Simulation summary

| Compound | Space group | System | Method | Remark | Result | expt. |
|---|---|---|---|---|---|---|
| La3Pt2Ge2 | Immm | - | optPBE-vdW | - | enthalpy of formation -1.01 eV/atom | - |
| In3GaAl2Sb6 | C222 | - | DFT (PBEsol) | - | enthalpy of formation -0.09 eV/atom | - |
| TiNiCo6 | I4/mmm | - | EAM (force field) | - | cell volume per atom 11.9 Å³ per atom | - |
| MnPt4CoNi3 | Imm2 | +3% biaxial strain in the (001) plane, other dimensions held | HSE06 hybrid DFT | - | DOS near EF (about ±0.2 eV) 0.406 states/eV per atom; spin polarization near the Fermi level -21.95 %; largest on-site spin moment 4.231 μB | - |
| WNb6 | C2/m | - | PET-OMAD-S (machine-learned potential) | - | Hill shear modulus 29.43 GPa; VRH-averaged elastic modulus E 83.26 GPa; isotropic Poisson ratio (VRH) 0.415; polycrystalline longitudinal sound velocity 4.449 km s⁻¹; transverse sound velocity vt of the polycrystalline aggregate 1.698 km s⁻¹; Debye temperature from elastic wave velocities 222.0 K | - |
| LiNaBi2Te4 | P2/m | - | r2SCAN meta-GGA | - | bulk modulus B 31 GPa | - |
| Ti3CoPt2Si3 | P3m1 | +2% biaxial strain in the (0001) plane | revTPSS | - | DOS near EF (about ±0.2 eV) 0.629 states/eV per atom | - |
| Na2PdI6 | R-3 | - | MN12-SX | - | calculated direct band gap 1.412 eV | - |
| W3S2 | I4/mmm | - | r²SCAN+rVV10 | - | DOS near EF (about ±0.2 eV) 0.770 states/eV per atom | - |
| Ta2SnO6 | C2/m | - | MACE-MPA-0 (machine-learned potential) | - | lowest zone-centre optic mode frequency (negative when imaginary) -75.49 cm⁻¹ | - |
| Ca4SbSe2Cl | I4/mmm | - | MACE-MPA-0 (machine-learned potential) | without LO-TO splitting | highest optical phonon frequency at Γ 216 cm⁻¹ | - |
| Nb5Mo | P4/mmm | +5.4% shear strain between [001] and [110] | DFT (PBEsol) | - | DOS near EF (about ±0.2 eV) 1.144 states/eV per atom; E_strained − E_unstrained 5.648 meV per atom; shear stress 1.840 GPa | - |
| Zr8In4GaSn3 | I4/mmm | - | vdW-DF3-opt2 | doubtful | DOS near EF (about ±0.4 eV) 0.621 states/eV per atom | - |
| MnAg5 | Cmmm | - | r2SCAN meta-GGA | - | cell volume per atom 17.1 Å³ per atom | - |
| BaPbHf2O6 | Pmm2 | - | r2SCAN meta-GGA | - | enthalpy of formation -3.30 eV/atom | - |
| PbH3BrClF | Pnma | at 4 GPa | WC | - | reciprocal of the direction-averaged inverse hole effective mass 0.903 m_0 | - |
| LiZnInSe3 | Cm | - | DFT (PBEsol) | - | mass density 4.771 g cm⁻³; mean nearest-neighbor separation 2.464 Å; unit-cell edge length a 13.65 Å; cell parameter along the b axis 4.096 Å; cell length c 5.838 Å; β angle of the conventional unit cell 115.3 deg | - |
| Eu | P63/mmc | - | HSE06 hybrid DFT | - | calculated band gap 0.00 eV | Eu (phase not stated): band gap = 0 eV (metallic, no gap) |
| Pt2Ge3 | P-3m1 | - | vdW-DF3-opt1 | - | enthalpy of formation -0.22 eV/atom | - |
| Sr3WO6 | C2/m | - | HSE06 hybrid DFT | - | photon energy at which the absorption coefficient reaches 10 μm⁻¹ 4.986 eV; reflectivity at 589 nm 11.52 %; optical constant n at 589 nm 2.028; Im(ñ) at 589 nm 0.000; optical constant n at 193 nm 1.545; Im(ñ) at 193 nm 1.362 | - |
| Rb2CuAgHfTe4 | C222 | - | HSE06 hybrid DFT | - | cell volume per atom 34.3 Å³ per atom | - |
| Cd2Hg2STe3 | P3m1 | - | Stillinger-Weber (force field) | - | C44 17.00 GPa; isotropic Poisson ratio (VRH) 0.323; polycrystalline longitudinal sound velocity 3.250 km s⁻¹; transverse sound velocity vt of the polycrystalline aggregate 1.664 km s⁻¹; Debye temperature from elastic wave velocities 175.9 K | - |
| TiNbCr2N4 | Pmm2 | at 4.5 GPa | HSE06 hybrid DFT | doubtful | largest on-site spin moment 2.682 μB | - |
| Hg3Be5S7Se | P3m1 | - | r2SCAN meta-GGA | - | me* 0.27 m_0 | - |
| ScPtCuGa | F-43m | - | DFT-LDA | - | calculated band gap 0.00 eV | - |
| C26H16O2 | P21/c | at 1 GPa | HSE06+D3 | - | longest H bond length in the first coordination shell 1.084 Å; volumetric change -7.412 % | - |
| GeSeTe | I212121 | - | evGW0@r²SCAN | - | calculated direct band gap 2.154 eV | - |
| ZrTiSe2H2Br2 | R3m | - | GW (G0W0@r²SCAN) | - | calculated direct band gap 2.528 eV | - |
| Sr4PbS5 | I4/mmm | - | LAK | - | me* 0.26 m_0 | - |
| YRh2B2C | I4/mmm | at 20 GPa | HSE06 hybrid DFT | - | cell volume per atom 11.2 Å³ per atom | - |
| Ag4Cl2IBr | Aem2 | - | evGW0@PBEsol | - | calculated band gap 1.99 eV | - |
| Ru2Mn | P-3m1 | - | DFT (PBEsol) | not the ground state | lowest zone-centre optic mode frequency (negative when imaginary) -74.34 cm⁻¹ | - |